Task: estimate the DFT-r2SCAN result for Zr2RhGe2 (C2/m, #12).
Answer: cell volume per atom 17.7 Å³ per atom

Q: What does r2SCAN+U give for Cu2InO4 (I41/a)?
A: The crystal density is 7.02 g/cm3 and the formation energy ΔE_cp relative to the most competing phases is 32 meV atom⁻¹.

Q: What does DFT-r2SCAN give for cubic antiperovskite Ca3AsN?
A: The net spin moment is 0.00 μB per atom.

Q: What does DFT-r2SCAN give for the (011) surface of Hf4O (Cmce)?
A: The surface energy γ is 2.18 J/m^2.